{"compound": "4H-SiC", "space_group": "P63mc", "system": "Sc on Si's site next to Si on C's site, 4H polytype, charge 0, C3v symmetry", "method": "HSE06 at r2SCAN's lattice", "average Si–Si bond length over 3 bonds to the defect Si [angstrom]": 2.171}